DFT results

Q: What does r2SCAN give for monoclinic La2PdPt (#11)?
A: The interband ε2 averaged over 800–2500 nm is 18.

Q: What does r2SCAN give for alpha-titanium carbosilicide?
A: The interband ε2 averaged over 800–2500 nm is 23.

Q: What does r2SCAN give for Y2Zn2Sn (P4/mbm)?
A: The interband ε2 averaged over 800–2500 nm is 29.

Task: estimate the r2SCAN result for orthorhombic ScWMo (#74).
Answer: interband ε2 averaged over 800–2500 nm 45

Q: What does r2SCAN give for TiBiSb (Ima2)?
A: The interband ε2 averaged over 800–2500 nm is 37.

Q: What does r²SCAN+rVV10 give for monoclinic TaNiS3 (#11)?
A: The interband ε2 averaged over 800–2500 nm is 15.

Q: What does r2SCAN give for rhombohedral Ag3Sc3AlSe8 (#166)?
A: The interband ε2 averaged over 800–2500 nm is 2.0.

Task: estimate the r2SCAN result for tetragonal La2MgZn4Ge3 (#115).
Answer: interband ε2 averaged over 800–2500 nm 35

Q: What does r2SCAN give for TiZnGa2 (P4/mmm)?
A: The interband ε2 averaged over 800–2500 nm is 13.

Q: What does r2SCAN give for tetragonal Ir2ZnIn (#123)?
A: The interband ε2 averaged over 800–2500 nm is 16.

Task: estimate the r2SCAN result for ThRu (Cmcm).
Answer: interband ε2 averaged over 800–2500 nm 52

Q: What does r2SCAN give for orthorhombic Mo2IrPt (#47)?
A: The interband ε2 averaged over 800–2500 nm is 50.

Q: What does r2SCAN give for tetragonal YCu4Al8Si (#139)?
A: The interband ε2 averaged over 800–2500 nm is 33.

Q: What does r2SCAN give for Ca2PtAl4Ge2 (I4/mmm)?
A: The interband ε2 averaged over 800–2500 nm is 12.

Task: estimate the r2SCAN result for tetragonal Nb2MoIn (#123).
Answer: interband ε2 averaged over 800–2500 nm 34

Task: estimate the r2SCAN result for La3Ag2Zn2Si4 (Immm).
Answer: interband ε2 averaged over 800–2500 nm 23

Q: What does r2SCAN give for monoclinic Ca3Ga2Sn2 (#12)?
A: The interband ε2 averaged over 800–2500 nm is 13.

Task: estimate the r2SCAN result for hexagonal Hf2BiAs (#194).
Answer: interband ε2 averaged over 800–2500 nm 35

Q: What does r2SCAN give for hexagonal TmAgPb (#189)?
A: The interband ε2 averaged over 800–2500 nm is 23.

Task: estimate the r2SCAN result for monoclinic BaPd4Ge (#12).
Answer: interband ε2 averaged over 800–2500 nm 32

Q: What does r2SCAN give for tetragonal Sr2MgIr4Ge3 (#115)?
A: The interband ε2 averaged over 800–2500 nm is 31.

Task: estimate the r2SCAN result for NbPSe (Immm).
Answer: interband ε2 averaged over 800–2500 nm 19

Q: What does r2SCAN give for orthorhombic Pd8CuSi2 (#71)?
A: The interband ε2 averaged over 800–2500 nm is 48.

Task: estimate the r2SCAN result for tetragonal Mo2AlB2 (#127).
Answer: interband ε2 averaged over 800–2500 nm 11